Calculated properties

r2SCAN+rVV10//rev-vdW-DF2 predicts that CH<sub>3</sub>CH<sub>2</sub>OH/Ru(0001) precovered with dmbd at a density of 1.3 nm⁻² (1.59 nm² cell, dmbd: 2,3-dimethylbutadiene) (remark: the same calculation in rev-vdW-DF2 missed its lab check on clean surfaces; the clean surface's cell may differ in width) has a shift in adsorption energy vs. the clean surface (positive if weaker) of 0.10 eV.

rev-vdW-DF2//r2SCAN+rVV10 predicts that the removal of one surface atom as TaCl5(g) on Cl-covered Ta(110) at a coverage of 19.6 Cl atoms/nm², starting from the clean surface (surface area of 0.92 nm² per cell) (remark: not checked against measurements; a rebuilt layer, which a real surface needn't reach; an upper bound) has an energy of removal at the most favourable site found, using surface ligands where any are needed of -1.44 eV.